Calculated properties

GaAs, W_i, charge +3, spin 3/2, about Td symmetry, nucleus: As with 4 Ga at 2.37 to 2.47 Å, 5.06 Å from the atom with the most spin, mean of 4 alike by PBEsol on HSE06 geometries -> quadrupole coupling eQVzz/h of ⁷⁵As 73.7 MHz, net spin on the atom (in its Voronoi cell) 0.022 electrons